Calculations on a neutral interstitial oxygen atom (O_i) in VZn2Ga intermetallic (P4/mmm, #123) (32-atom supercell) with DFT (PBEsol) yield an average DOS within approximately ±0.4 eV of the Fermi level of 0.522 states/eV per atom, a spin polarisation in the vicinity of the Fermi level of 10.19 %, a net μ_spin per cell of 1.57 Bohr magnetons and a maximum site-projected spin moment of 0.528 Bohr magnetons.
Calculations on IrNi2CuAl4 intermetallic (Pmm2, #25) with DFT (r2SCAN) yield an average DOS within approximately ±0.4 eV of the Fermi level of 0.311 states/eV per atom.